- CH3CHC* → CH2CHC* + H* on the Si-terminated (10-11) surface of hexagonal MoSi2: rev-vdW-DF2 (remark: not checked against measurements) ΔE of reaction with adsorbates at infinite separation 0.12 eV